RPBE predicts that Tc₂CoRu (No. 63) (pH: 0, face: (0 0 1)) has an OH adsorption potential (RPBE) of -0.34 V and an electrosorption valency of OH (RPBE) of -1.3.